Calculated properties

Crystal & Symmetry & Method & Result \\
\hline
Ti3Ni4Ga2 intermetallic & P-3m1, no. 164 & r²SCAN & bulk elastic modulus 169 GPa \\
La2YScP4 (lanthanum yttrium scandium phosphide) & P2/m, no. 10 & r²SCAN & C46 16.0 GPa \\
Ag2PdCl6 (silver palladium chloride) & Pnnm, no. 58 & r²SCAN & mean Bader charge on silver atoms 0.71 e; mean Bader charge on palladium atoms 1.00 e; mean Bader charge on chlorine atoms -0.40 e \\
Tl2WF6 (thallium tungsten fluoride) & P21/c, no. 14 & r2SCAN+U & 6s-projected electron count per Tl site in the occupied bands 1.9; centroid of the occupied Tl 6s PDOS (E_VBM = 0) -3.58 eV; 6p-projected electron count per Tl site in the occupied bands 0.4; centroid of the occupied Tl 6p PDOS (E_VBM = 0) -5.03 eV; 5d-projected electron count per W site in the occupied bands 3.3; centroid of the occupied W 5d PDOS (E_VBM = 0) -3.98 eV \\
LaGdO2 (lanthanum gadolinium oxide) & R-3m, no. 166 & r²SCAN & ε″ (interband, 0.5 eV) 48; ε″ (interband, 0.75 eV) 59; ε″ (interband, 1 eV) 34; ε″ (interband, 1.25 eV) 28; ε″ (interband, 1.5 eV) 15; ε″ (interband, 2 eV) 6.3 \\
C10H6Cl4O2P2 & P21, no. 4 & r2SCAN+rVV10 & effective hole mass mh parallel to [101] 2.5 m₀; b-axis hole mass mh,b 20 m₀; effective mass of holes in a direction inclined at 3° to [10−1] 35 m₀ \\
Li3NaGeO4 & I41/a, no. 88 & r²SCAN & B/G 1.91; longitudinal sound velocity vL 5.96 km/s; vt 3.31 km/s; mean sound speed 3.69 km/s; Debye temp. 498 K; lower limit of lattice thermal conductivity 1.4 W/m·K \\
Sc3NiIr2 & P-3m1 & r²SCAN & modulus of rigidity 56.6 GPa; Young modulus 151 GPa; ν 0.34; ρ_calc 9.79 g/cm³; bulk modulus B 154 GPa; universal elastic anisotropy index 0.63 \\
C2H8AgAsF6N2 & Pnma & HSE & computed lowest direct bandgap 4.16 eV; computed band gap with SOC 4.14 eV \\
HfVSe4 (hafnium vanadium selenide) & C2/m, no. 12 & r2SCAN+rVV10 & V local moment 1.38 μB \\
PrMgPt & P-62m & r²SCAN & 5d-projected electron count per Pr site in the occupied bands 2.4; DOS-weighted average of E − EF over occupied Pr 5d states -2.39 eV; 5d-projected electron count per Pt site in the occupied bands 9.2; DOS-weighted average of E − EF over occupied Pt 5d states -3.42 eV \\
La3Y3Al22 & Cm & r²SCAN & ΔEf -0.39 eV per atom \\
LaNi5In7 & Imm2 & r²SCAN & partial DOS of La 5d states at EF per eV and La atom 0.70; partial DOS of La 4f states at EF per eV and La atom 0.048; partial DOS of Ni 3d states at EF per eV and Ni atom 0.77; partial DOS of In 5s states at EF per eV and In atom 0.040; partial DOS of In 5p states at EF per eV and In atom 0.24 \\
Zn2Cr3O8 (zinc chromium oxide) & P-1, no. 2 & r2SCAN+U & ΔEf -1.92 eV per atom \\
ScRhIn5 intermetallic & P4/mmm, no. 123 & r²SCAN & bulk elastic modulus 83 GPa \\
Sr2Ir intermetallic & C2/m, no. 12 & r²SCAN & ε″ (interband, 0.5 eV) 34; ε″ (interband, 0.75 eV) 21; ε″ (interband, 1 eV) 17; ε″ (interband, 1.25 eV) 17; ε″ (interband, 1.5 eV) 15; ε″ (interband, 2 eV) 11 \\
Ag3Cr2O8 & Cmce & r²SCAN & 4d-projected electron count per Ag site in the occupied bands 9.6; DOS-weighted average of E − EF over occupied Ag 4d states -2.29 eV; 3d-projected electron count per Cr site in the occupied bands 3.9; DOS-weighted average of E − EF over occupied Cr 3d states -4.44 eV; 2p-projected electron count per O site in the occupied bands 4.7; DOS-weighted average of E − EF over occupied O 2p states -3.38 eV \\
PaTi2O6 & P-31m & r²SCAN & magnetic moment per atom 0.00 μ_B/atom \\
ScNi & Pnma & r²SCAN & 3d-projected electron count per Sc site in the occupied bands 1.9; DOS-weighted average of E − EF over occupied Sc 3d states -1.95 eV; 3d-projected electron count per Ni site in the occupied bands 8.9; DOS-weighted average of E − EF over occupied Ni 3d states -1.99 eV \\
Rh4IrZn intermetallic & Pmmm, no. 47 & r²SCAN & ΔEf -0.09 eV per atom \\
Ca3Mg2Sb4 (calcium magnesium antimonide) & C2/m, no. 12 & HSE & computed band gap with SOC 0.00 eV \\
SrCaPdAu & Amm2 & r²SCAN & C44 20.0 GPa; C55 28.0 GPa; C66 29.6 GPa \\
RbTlInCl3 (rubidium thallium indium chloride) & C2/m, no. 12 & r2SCAN+rVV10 & effective mass of holes in a direction inclined at 11° to [10−1] 0.53 m₀; effective mass of holes in a direction inclined at 24° to [101] 1.4 m₀; b-axis hole mass mh,b 1.8 m₀ \\
NiRh5Pt6 & Immm & r²SCAN & mean Bader charge on nickel atoms 0.47 e; mean Bader charge on rhodium atoms 0.18 e; mean Bader charge on platinum atoms -0.23 e \\